First-principles data

amorphous SiO2 with 4.1 OH per nm², reaction O-H* + MoO2Br2 → O-MoO2Br* + HBr at a full inhibitor layer of acetic acid (bound by AcOH + OH* → C2H3O2* + H2O; 3.4 per nm²), less one molecule per cell,, 1.45 nm² cell by HSE06-D3(BJ)//r²SCAN+rVV10 (remark: not checked against measurements; one patch of a glass that a learned potential made; the slab has a lower form) => transition-state energy (relative to the separated reactants) 0.02 eV, activation barrier (from the adsorbed state) 0.94 eV, shift of the transition-state energy by the inhibitor (inhibited less uninhibited surface, each at its best site) 0.08 eV, reaction energy (from the separated reactants to the adsorbed products) -0.37 eV, reaction energy (from the separated reactants to the separated products) 0.03 eV